{"formula": "orthorhombic magnesium heptaboride", "sg": "Imma", "case": "Sn_{B} defect (site 5 of 5), on 1 of 56 sublattice sites", "xc": "r2SCAN", "substitution energy [eV]": 6.83}
{"formula": "hexagonal MoTiS2Te2", "sg": "P-6m2", "case": "Sb_{Mo} defect, on 1 of 4 sublattice sites", "xc": "vdW-DF-cx", "remark": "doubtful: it includes the strain energy of another functional's geometry", "substitution energy [eV]": 3.21}
{"formula": "orthorhombic ZnHgCd2Se4", "sg": "Amm2", "case": "Sb_{Cd} defect, on 1 of 8 sublattice sites", "xc": "r2SCAN", "substitution energy [eV]": 2.60}
{"formula": "hexagonal WPdP2", "sg": "P63/mmc", "case": "C_{P} defect, on 1 of 16 sublattice sites", "xc": "HSE06", "substitution energy [eV]": 2.28}
{"formula": "KNaPtTe2", "sg": "Cmc21", "case": "Br substituting for Te (7-fold site), 1 in 12", "xc": "PBEsol", "substitution energy [eV]": 0.14}
{"formula": "rhombohedral SnMn2CaO6", "sg": "R3", "case": "Mg_{Mn} defect (site 2 of 2), on 1 of 8 sublattice sites", "xc": "PBEsol", "substitution energy [eV]": -2.79}
{"formula": "tetragonal InNb2Hf2", "sg": "I4/mmm", "case": "Sn_{In} defect, on 1 of 5 sublattice sites", "xc": "SevenNet-0 (machine-learned potential)", "remark": "doubtful: it relaxed to a cell whose proportions differ from the given one's by over 8%", "substitution energy [eV]": -0.29}
{"formula": "orthorhombic AlGa3P4", "sg": "C2221", "case": "In_{Ga} defect (site 1 of 2), on 1 of 12 sublattice sites", "xc": "PBEsol", "substitution energy [eV]": 0.51}
{"formula": "HfGeN2O", "sg": "Cm", "case": "S substituting for N (next to 2 Ge and 1 Hf), 1 in 14", "xc": "PET-MAD-S 1.6 (machine-learned potential)", "substitution energy [eV]": 0.13}
{"formula": "tetragonal PtCo2Ir", "sg": "P4/nmm", "case": "Cu_{Pt} defect, on 1 of 8 sublattice sites", "xc": "PBEsol", "substitution energy [eV]": 0.15}
{"formula": "L12 Rh3Ta", "sg": "Pm-3m", "case": "Bi_{Ta} defect, on 1 of 8 sublattice sites", "xc": "SevenNet-0 (machine-learned potential)", "substitution energy [eV]": 2.84}
{"formula": "rhombohedral CrNa3H6", "sg": "R-3", "case": "Mn_{Cr} defect, on 1 of 7 sublattice sites", "xc": "r2SCAN+rVV10", "substitution energy [eV]": 0.51}
{"formula": "trigonal Zn5Mg3S5Te3", "sg": "P3m1", "case": "As_{S} defect (site 5 of 5), on 1 of 15 sublattice sites", "xc": "HSE06", "remark": "doubtful: it includes the strain energy of another functional's geometry", "substitution energy [eV]": 2.22}
{"formula": "trigonal MnY6As2", "sg": "P31m", "case": "P_{As} defect, on 1 of 6 sublattice sites", "xc": "PBEsol", "substitution energy [eV]": 0.02}
{"formula": "rhombohedral NiBiF6", "sg": "R-3", "case": "Cd_{Ni} defect, on 1 of 4 sublattice sites", "xc": "HSE06", "remark": "doubtful: it includes the strain energy of another functional's geometry", "substitution energy [eV]": 0.68}
{"formula": "Li3AlGa2O6", "sg": "C2/m", "case": "Ni substituting for Li (site 2 of 2), 1 in 12", "xc": "r2SCAN", "substitution energy [eV]": 4.63}